First-principles data

When Sn2Ni4SeS5 in Cm, no. 8 is calculated with DFT-PBEsol, the formation energy is -0.4 eV/atom.
When TiBi2FeO6 in R3 is calculated with DFT-HSE06, the a is 5.657 Å and the unit-cell edge length c is 13.99 Å.
We ran DFT-r2SCAN on the (010) surface of LaRuSi2 in P21/m, no. 11 (8.2 Å thick) and found that its vacuum work function is 3.6 eV.
We ran DFT-PBEsol on L21 TaCo2Ga and found that its calculated E_gap is 0.0 eV.
We ran AM05 on the Mo(Ta) defect in M-YTaO4 in C2/c, no. 15 (12.5% Mo-doped) and found that its cell spin magnetic moment is 1 μB and its max. atomic spin moment m_s is 0.712 μB.
When the neutral O(i) defect in InGaAsSb in P2221, no. 17 (vs. pure elements, 32 atoms/cell) is calculated with SevenNet-0+D3(BJ) (machine-learned potential), the defect formation energy is -1.3 eV.
We ran DFT-r2SCAN on MgCd2SSe2 in Cm, no. 8 and found that its calculated largest E_g near the Fermi energy is 1.726 eV and its calculated gap between the highest occupied and lowest unoccupied levels is 1.726 eV.
When the (010) surface of MgCd2STe2 in Imm2, no. 44 (6.6 Å thick) is calculated with TM, the EA is 3.7 eV.